Computed values

At the r2SCAN+rVV10 level, a surface Al atom (bonded to 5 Al, and to C and Zn of the adsorbate; 0.6 Å above the adsorbate-free surface's top heavy atom) beside the adsorbed product of the step ZnEt* → Zn* + Et* (earlier: ZnEt2 dissociates at its bond to Et) on pristine aluminum (111) substrate (surface coverage 0.91 nm⁻²) (remark: the product may have lower forms) shows a d_min(Al–Al) of 2.75 angstrom, a longest Al-Al bond distance of 2.93 angstrom, a distance from surface Al to the bonded C atom of the adsorbate of 2.01 angstrom and a distance from surface Al to the bonded Zn atom of the adsorbate of 2.65 angstrom.